Simulation summary

- hexagonal Ca₅V₃O₁₃ (P6₃/m, #176): r2SCANh calculated band gap 3.1 eV
- tetragonal Mn₄VN₅ (I4/m, #87): HSE06 calculated band gap 0.0 eV
- triclinic AuC₁₂F₂₃ (P1, #1), spin-restricted: rev-vdW-DF2 calculated band gap 2.1 eV
- monoclinic Ba₂CeYTi₂N₆ (P2₁, #4): HSE06 calculated band gap 1.9 eV
- rhombohedral Ga₃AsO₆ (R3m, #160): HSE06 calculated band gap 4.7 eV
- tetragonal V₃Si (P4₂/n, #86): r²SCAN calculated band gap 0.0 eV [expt.: V3Si (Pm-3n): band gap 0 eV (a metal, no gap)]
- NaPb12WS14 (R-3): HSE06 calculated band gap 0.6 eV
- cubic BeWO₄ (Pm3̄n, #223): HSE06 calculated band gap 6.2 eV
- monoclinic La₂ScAlO₆ (P2₁/c, #14): HSE06 calculated band gap 5.9 eV
- orthorhombic CdVO₃Cl (Pnma, #62): r2SCAN+rVV10 calculated band gap 2.1 eV
- triclinic Al₅O₆(AsO₄) (P1, #1): r²SCAN calculated band gap 4.1 eV
- rhombohedral CaY₈Bi₇Te₂₄ (R3m, #160): r²SCAN calculated band gap 0.0 eV
- orthorhombic BeIn₂O₄ (Pnma, #62): HSE06 calculated band gap 3.4 eV
- La2Sn2O7 (Fd-3m): HSE06 calculated band gap 4.4 eV [expt.: band gap 4.3 eV (pyrochlore)]
- rhombohedral ZnBeTe₂ (R3m, #160): HSE06+D3 calculated band gap 2.5 eV
- stannite Cu2ZnGeSe4 (I-42m): HSE06 calculated band gap 0.9 eV [expt.: Cu2ZnGeSe4 (tetragonal): band gap 1.63 eV]
- Al2TiO5 (Pbam): r²SCAN calculated band gap 1.6 eV
- orthorhombic Hf₃BO (Pnma, #62): r²SCAN calculated band gap 0.0 eV
- orthorhombic Sr₃TaF₁₁ (Fmmm, #69): HSE06 calculated band gap 6.9 eV
- monoclinic ScTi₃Sn₇SbO₁₆ (P2₁, #4): HSE06 calculated band gap 2.1 eV
- rhombohedral In₂Se₂S (R3̄m, #166): HSE06 calculated band gap 0.9 eV
- rhombohedral RbHf₃NbN₅ (R3m, #160): r²SCAN calculated band gap 0.0 eV
- tetragonal IrPt₃Si₂ (I4̄2d, #122): r²SCAN calculated band gap 0.0 eV
- orthorhombic CaIrSi (Pnma, #62): r²SCAN calculated band gap 0.0 eV
- tetragonal NaBeN (I4₁/acd, #142): HSE06 calculated band gap 2.4 eV
- monoclinic Cs₂TiSi₂Te₆ (C2/m, #12): HSE06 calculated band gap 0.7 eV
- rhombohedral CdS (R3̄, #148): HSE06 calculated band gap 2.3 eV [expt.: CdS (phase not stated): band gap 2.4 eV (bulk macrocrystals)]
- MgS2 (Pa-3): evGW0 calculated band gap 4.6 eV
- monoclinic Cu₂Nb₇TcO₂₀F (Cm, #8): r2SCANh calculated band gap 1.6 eV
- monoclinic Al₁₇O₂₁N₃ (Cm, #8): HSE06 calculated band gap 5.8 eV
- V4Mn5Co (P4/m): r²SCAN calculated band gap 0.0 eV
- orthorhombic Be₁₁PtSe₁₂ (Fdd2, #43): r²SCAN calculated band gap 2.0 eV